gamma-TiCu [P4/nmm], -2.4% biaxial strain in the (100) plane by DFT-HSE06 (remark: without LO-TO splitting) -> top optical phonon 330 cm-1
F6LuRh [#148] by DFT-r2SCAN (remark: without LO-TO splitting) -> top optical phonon 615 cm-1